First-principles data

RPBE run on marcasite-type RuAs₂ finished: Debye temperature from elastic constants = 446.5 K
r²SCAN run on Ag3Cu3In2 (Pm) (remark: doubtful: it includes the strain energy of another functional's geometry) finished: formation energy per atom = 0.03 eV/atom
GGA-PBEsol run on Ga₄SeS₃ (No. 6) finished: S-wave velocity of the polycrystalline material = 1.845 km s⁻¹, Debye temperature from elastic constants = 215.1 K
optB88-vdW run on greenockite (CdS) finished: formation energy per atom = -0.74 eV/atom [experiment: formation enthalpy -34.5 kcal/mol (α, wurtzite, 298 K)]
r²SCAN run on HfTiRu₂O₈ (No. 10) (remark: doubtful: the average over energy may be far from the value at the Fermi level itself, and can even change the other way) finished: near-Fermi-level density of states (DOS, window half-width ≈ 0.4 eV) = 0.626 states/eV per atom
PET-OMat-S+D3(BJ) (machine-learned potential) run on K₂MgFeF₆ (No. 12) finished: bulk elastic modulus = 58 GPa
GGA-PBE run on Cd₄HgS₅ (No. 119), applied [100]–[001] shear of +1.5% finished: directionally averaged hole effective mass (harmonic mean) = 0.243 m₀, total energy per atom referenced to zero strain = 0.469 meV atom⁻¹, shearing stress = 0.379 GPa
LDA run on ZrSnS₄ (No. 10), under uniaxial strain of +2% in the [001] direction, other dimensions fixed finished: total energy per atom referenced to zero strain = 3.044 meV atom⁻¹, uniaxial stress (tension positive) = 2.250 GPa
PET-OMat-S (machine-learned potential) run on GaAlP₂ (No. 115), biaxially strained by -0.8% in the (100) plane finished: atomic volume = 20.6 Å^3/atom
PET-OMat-S (machine-learned potential) run on Li₂HgPb (No. 194) finished: Hill shear modulus = 4.78 GPa, Young's modulus (Voigt–Reuss–Hill average) = 13.37 GPa, elastic stiffness c11 = 39.83 GPa, elastic stiffness c12 = 38.49 GPa, elastic stiffness c13 = 2.34 GPa, elastic stiffness c33 = 41.29 GPa
SevenNet-l3i5 (machine-learned potential) run on HgGeO₃ (No. 155) finished: Hill shear modulus = 24.47 GPa, Young's modulus (Voigt–Reuss–Hill average) = 69.39 GPa, elastic stiffness c11 = 208.9 GPa, elastic stiffness c12 = 172.1 GPa, elastic stiffness c13 = 80.73 GPa, elastic stiffness c33 = 201.5 GPa
revPBE run on Hf₂N (No. 136) finished: atomic volume = 15.8 Å^3/atom